DFT results

According to r2SCAN, layered perovskite BaLa2In2O7 has a calculated density of 6.85 g cm⁻³, a decomposition energy (negative if stable) of -6 meV atom⁻¹ and an E_coh of 5.70 eV per atom.